Crystal; Symmetry; System; Functional; Remark; Ionization potential [eV]
orthorhombic K₂CdO₂(010) slab; Pbcn; d_slab = 6.1 Å; DFT-PBEsol; doubtful: the cells may differ in a second way, such as a distortion that only some of them made, so their differences needn't come from the stated change; 2.59
tetragonal YSF(100) slab; -; d_slab = 20.5 Å; hybrid DFT (HSE06); -; 6.18
Si2Se; Cmcm; sheet, 3 layers; HSEsol; -; 5.06
orthorhombic PdSnS(010) slab; Pca2₁; d_slab = 12.2 Å; HISS; doubtful: the k-points may have missed a band edge, or a crossing of bands; 4.14
monoclinic Sr₂Cu₂HfSe₅(010) slab; C2/m; d_slab = 8.0 Å; rev-vdW-DF2; -; 4.75
monoclinic CdSnZnO₃(010) slab; P2₁/m; d_slab = 8.8 Å; DFT-PBEsol; -; 5.14
rhombohedral Al₂B₂P₃Sb(112̄0) slab; R3m; d_slab = 7.3 Å; DFT-PBEsol; -; 5.09
trigonal K₃Na₃Bi₂(112̄0) slab; P3m1; d_slab = 5.6 Å; DFT (r2SCAN); -; 2.57
tetragonal Cs₂ZnSnTe₄(100) slab; I4̄2m; d_slab = 4.5 Å; HSE12s+SOC; -; 5.46
triclinic CuV₂O₆(110) slab; P1̄; d_slab = 6.4 Å; WC; -; 7.31
orthorhombic CdHgS₂(010) slab; Pmc2₁; d_slab = 14.3 Å; DFT (r2SCAN); -; 6.07
Sn₂S₃; -; neutral S-site vacancy (VS) (4-fold site) in a sheet, 30-atom host supercell; DFT (r2SCAN); -; 5.46
monoclinic K₂CdSbH(100) slab; P2₁/m; d_slab = 7.1 Å; LAK; -; 2.01
trigonal MgZn₂O₃(112̄0) slab; P3̄m1; d_slab = 9.0 Å; DFT (LDA); -; 5.36
MgBe2P2; P-3m1; (10-11) surface, 14.0 Å film; DFT (LDA); -; 4.47
tetragonal Sr₂ZrTiO₆(100) slab; I4/m; d_slab = 8.4 Å; hybrid DFT (HSE06); -; 7.01
YCuOSe; P4/nmm; (100) surface, 5.8 Å film; r²SCAN+D3(BJ)-ATM; -; 3.39
monoclinic SrMoO₄(001) slab; P2₁/c; d_slab = 7.0 Å; r²SCAN+rVV10; -; 7.56
Cs2CaF4; I4/mmm; (001) surface, 22.1 Å film; hybrid DFT (HSE06); -; 7.31
Bi₂O₂BrI; -; neutral I-on-Br antisite (IBr) in a sheet, 24-atom host supercell; r²SCAN+D4; doubtful; 6.66
rhombohedral Ga₃B₂NP₄(112̄0) slab; R3m; d_slab = 3.4 Å; DFT-PBEsol; -; 5.73
MgI2; P3m1; sheet, 1 layer; HSEsol; -; 7.09
rhombohedral In₃Al₂Sb₅(112̄0) slab; R3m; d_slab = 9.0 Å; DFT-PBEsol; -; 4.73
monoclinic In₃GaSe₂S₂; Pm; 2D sheet, 1-layer slab; rev-vdW-DF2; doubtful; 6.37